First-principles data

formula & symmetry & system & method & remark & result \\
\hline
Si$_2$V & P6$_2$22 & unsupported Ø 0.46 nm nanowire with [2$\bar{1}$$\bar{1}$0] axial orientation, made, V$_2$Si$_4$ per period, 6 atoms in total & PBEsol on rescaled r2SCAN geometries & its moments gain little, and may vanish with more k-points & largest atomic moment, m$_{max}$ 1.16 Bohr magnetons; minimum atomic magnetic moment m$_{min}$ (negative when opposite to the largest moment) -1.15 Bohr magnetons; signed sum of atomic magnetic moments in the 6-atom cell 0.01 Bohr magnetons \\
Co & P6$_3$/mmc & (0001) cleavage with V replacing Co atoms at the fracture plane, V areal density 4.78 nm⁻², i.e. 1 per 4 in-plane primitive cells, uncharged cell, interlayer spacing 1.98 Å at the cut & DFT-PBEsol & - & largest site magnetic moment with the two halves pulled rigidly apart by 0.25 Å 1.67 Bohr magnetons; largest site magnetic moment with the two halves pulled rigidly apart by 0.45 Å 1.73 Bohr magnetons; largest site magnetic moment with the two halves pulled rigidly apart by 0.55 Å 1.74 Bohr magnetons; largest site magnetic moment with the two halves pulled rigidly apart by 0.65 Å 1.75 Bohr magnetons; largest site magnetic moment with the two halves pulled rigidly apart by 0.9 Å 1.77 Bohr magnetons; largest site magnetic moment with the two halves pulled rigidly apart by 1.4 Å 1.78 Bohr magnetons \\
NTa & P$\bar{6}$m2 & suspended (0001)-oriented film, 1.88 nm in thickness,, 13 atomic planes, top and bottom surfaces terminated by tantalum & PBEsol on rescaled r2SCAN geometries & functionals differ widely on its moments & largest atomic moment, m$_{max}$ 0.00 Bohr magnetons \\
CoSi & P2$_1$3 & suspended (100)-oriented film, 0.66 nm in thickness,, 12 atomic layers, both surfaces Co/Si-terminated and cleaved 1.32 Å above the next Co/Si layer & DFT-r2SCAN & magnetic here, unlike the bulk, perhaps spuriously; functionals differ widely on its moments & largest atomic moment, m$_{max}$ 1.31 Bohr magnetons; minimum atomic magnetic moment m$_{min}$ (negative when opposite to the largest moment) -0.03 Bohr magnetons; signed sum of atomic magnetic moments in the 12-atom cell 5.20 Bohr magnetons \\
Os & P63/mmc & free-standing 1.5 nm diameter [0001] nanowire, 54 atoms per repeat & RPBE on rescaled r2SCAN geometries & functionals differ widely on its moments & largest atomic moment, m$_{max}$ 0.52 Bohr magnetons; minimum atomic magnetic moment m$_{min}$ (negative when opposite to the largest moment) -0.32 Bohr magnetons; signed sum of atomic magnetic moments in the 54-atom cell 5.04 Bohr magnetons \\
Rh & Fm$\bar{3}$m & suspended (110)-oriented film, 1.21 nm in thickness,, 9 atomic planes, ordered array of 9.8 Cl adatoms per nm² on the upper surface & RPBE on rescaled r2SCAN geometries & functionals differ widely on its moments & largest atomic moment, m$_{max}$ 0.00 Bohr magnetons \\
Al3Ti & I4/mmm & free-standing 0.23 nm thick (112) film, D022 structure, 1 atomic layer & PBEsol on rescaled r2SCAN geometries & - & largest atomic moment, m$_{max}$ 1.23 Bohr magnetons; minimum atomic magnetic moment m$_{min}$ (negative when opposite to the largest moment) 0.02 Bohr magnetons; signed sum of atomic magnetic moments in the 4-atom cell 1.29 Bohr magnetons \\
RuSi & Pm-3m & free-standing 0.78 nm diameter [110] nanowire, 16 atoms per repeat, as Ru8Si8 & RPBE on rescaled r2SCAN geometries & - & largest atomic moment, m$_{max}$ 0.21 Bohr magnetons; minimum atomic magnetic moment m$_{min}$ (negative when opposite to the largest moment) -0.01 Bohr magnetons; signed sum of atomic magnetic moments in the 16-atom cell 1.14 Bohr magnetons \\
Ru & P63/mmc & free-standing 0.94 nm thick (10-10) film, 8 atomic layers, both faces Ru-terminated and cut 0.78 Å above the next layer & DFT-r2SCAN & magnetic here, unlike the bulk, perhaps spuriously; functionals differ widely on its moments & largest atomic moment, m$_{max}$ 0.37 Bohr magnetons; minimum atomic magnetic moment m$_{min}$ (negative when opposite to the largest moment) -0.04 Bohr magnetons; signed sum of atomic magnetic moments in the 8-atom cell 0.88 Bohr magnetons \\
AlTi & P4/mmm & suspended (111)-oriented film, 0.92 nm in thickness,, 4 atomic layers thick, indices refer to the four-atom unit cell & RPBE on rescaled r2SCAN geometries & functionals differ widely on its moments & largest atomic moment, m$_{max}$ 0.97 Bohr magnetons; minimum atomic magnetic moment m$_{min}$ (negative when opposite to the largest moment) -0.01 Bohr magnetons; signed sum of atomic magnetic moments in the 8-atom cell 2.36 Bohr magnetons \\
Nb & Im$\bar{3}$m & suspended (111)-oriented film, 0.67 nm in thickness,, number of atomic layers N = 7 & PBEsol on rescaled r2SCAN geometries & functionals differ widely on its moments & largest atomic moment, m$_{max}$ 0.00 Bohr magnetons \\
Mo & Im-3m & free-standing 0.18 nm thick (111) film, 2 atomic layers & RPBE on rescaled r2SCAN geometries & - & largest atomic moment, m$_{max}$ 2.39 Bohr magnetons; minimum atomic magnetic moment m$_{min}$ (negative when opposite to the largest moment) -2.39 Bohr magnetons; signed sum of atomic magnetic moments in the 2-atom cell 0.00 Bohr magnetons \\
AlRh & Pm$\bar{3}$m & unsupported Ø 1.52 nm nanowire with [110] axial orientation, made, Al$_{29}$Rh$_{29}$ per period, 58 atoms in total & RPBE on rescaled r2SCAN geometries & its moments gain little, and may vanish with more k-points & largest atomic moment, m$_{max}$ 0.09 Bohr magnetons; minimum atomic magnetic moment m$_{min}$ (negative when opposite to the largest moment) 0.00 Bohr magnetons; signed sum of atomic magnetic moments in the 58-atom cell 0.65 Bohr magnetons \\
W & Im$\bar{3}$m & suspended (100)-oriented film, 0.48 nm in thickness,, number of atomic layers N = 3 & RPBE on rescaled r2SCAN geometries & functionals differ widely on its moments & largest atomic moment, m$_{max}$ 0.60 Bohr magnetons; minimum atomic magnetic moment m$_{min}$ (negative when opposite to the largest moment) -0.08 Bohr magnetons; signed sum of atomic magnetic moments in the 3-atom cell 1.12 Bohr magnetons \\
NiAl & Pm-3m & free-standing 1.15 nm diameter [110] nanowire, 36 atoms per repeat, as Al18Ni18 & RPBE on rescaled r2SCAN geometries & functionals differ widely on its moments; its moments gain little, and may vanish with more k-points & largest atomic moment, m$_{max}$ 0.00 Bohr magnetons \\
Si$_2$Ti & Fddd & unsupported Ø 0.81 nm nanowire with [010] axial orientation, made, crystal axes a, b, c in increasing length, each repeating unit containing 30 atoms as Ti$_{10}$Si$_{20}$ & PBEsol on rescaled r2SCAN geometries & partly reconstructed from the ideal cut; functionals differ widely on its moments & largest atomic moment, m$_{max}$ 0.28 Bohr magnetons; minimum atomic magnetic moment m$_{min}$ (negative when opposite to the largest moment) 0.00 Bohr magnetons; signed sum of atomic magnetic moments in the 30-atom cell 0.90 Bohr magnetons \\